DFT results

transition-state theory on ωB97M-V//r2SCAN+rVV10 gives the reaction [C6H5N]H* + Mo(NtBu)2(NMe2)2 → [C6H5N]Mo(NtBu)2(NMe2)* + HNMe2 (Mo(NtBu)2(NMe2)2 = bis(tert-butylimido)bis(dimethylamido)molybdenum) at a full inhibitor layer of aniline (bound by aniline + OH* → C6H6N* + H2O; 4.5 per nm²), less one molecule per cell, on a-Al2O3 (7.2 OH/nm²) (lateral cell area 1.11 nm², under 10 Pa of gas) (remark: not checked against measurements; one patch of a glass that a learned potential made; the slab has a lower form; with estimated vibrations) a log10 of the rate constant of the reverse reaction in s⁻¹ at 250 °C of 9.2 and a log10 of the reactive sticking coefficient at 250 °C of -24.3.
r2SCAN+rVV10 predicts that hydroxylated m-HfO2 (001) surface, bridging OH density 7.6 nm⁻², following replacement of 7.6 OH nm⁻² by Cl (1.05 nm² supercell) (remark: from a provisional projection) has a mean ICOHP of the intact Hf–O back bonds before modification, for surface Hf bonded to 2 Cl of the added atoms of -4.33 eV and a mean ICOHP per intact Hf–O back bond in the modified surface, surface Hf carrying 2 added Cl of -5.05 eV.
LC-ωPBE-D3(BJ)/SMD//B3LYP-D4 gives SiCl3-Cl + H3O⁺(aq) (acid hydrolysis, Si–Cl cleavage) (3 additional explicit H₂O, etchant at 1 mol L⁻¹, associative reaction path) (remark: this method missed its lab check; the change with temperature is unreliable; probably too high, as the hydronium must stay beside the bond) a log10(k_Eyring/s⁻¹) per bond at 80 °C with 1 mol/L etchant of -1.3 and a log10(k_Eyring/s⁻¹) per bond at 160 °C with 1 mol/L etchant of -0.6.
r2SCAN+rVV10 predicts that a surface Mo atom (bonded to O, H and 10 Mo; 1.2 Å below the adsorbate-free surface's top heavy atom; one of 2 alike) beside reacted SiH4 (split into SiH3 (on O) and H (on Mo)) on Mo(110)-(2×1) with 0.5 ML of O in threefold hollow sites (adsorption density 0.89 nm⁻²) (remark: other products may be lower) has a length of the Mo–O bond of 2.05 Å, a length of the Mo–H bond of 2.13 Å, a minimum Mo–Mo bond length of 2.60 Å and a d_max(Mo–Mo) of 3.21 Å.
RPBE//rev-vdW-DF2 gives SiH3SiHSiH3/IrSi(011), Si-terminated, axes b < a < c (remark: the same calculation in rev-vdW-DF2 missed its lab check; an adsorbate has partly split; some starts fell apart, so it may be short-lived) a formation energy relative to SiH4(g) and H2(g) of -1.03 eV.
detailed balance with unit sticking on rev-vdW-DF2 gives CH3CH(CH3)CH3 adsorbed on Ru(10-15) (remark: this method missed its lab check on binding energies) a log10 of the rate constant for desorption in s⁻¹ at 200 °C of 8.4, a log10 of the rate constant for desorption in s⁻¹ at 300 °C of 9.7 and a log10 of the rate constant for desorption in s⁻¹ at 400 °C of 10.5.
PBE0-D3(BJ)//ωB97X-D3(BJ) gives the RhCl(CO)2···SiH2ClCH2CHCH2 product complex formed by gas-phase ligand exchange between Rh(CH2CHCH2)(CO)2 and SiH2Cl2 (multiplicity: singlet) (remark: not checked against measurements) an enthalpy at 298 K with respect to the infinitely separated reactants of -5.9 kJ mol⁻¹.
PBE0-D3(BJ)//ωB97X-D3(BJ) gives the gas-phase dissociative electron attachment e⁻ + SeH(OEt) → Se(OEt)⁻ + H (remark: not checked against measurements) a thermochemical reaction threshold ΔE(0 K) of 1.11 eV.